First-principles data

At the DFT (r2SCAN) level, β-SrCN2 shows a mh* along the heaviest direction of 1.917 m_e and an energy separation to the next band at the valence band maximum of 0.00 eV.
At the r²SCAN+rVV10 level, SnAs2S (space group P21/m) (remark: or more) shows a mh* along the heaviest direction of 50 m_e.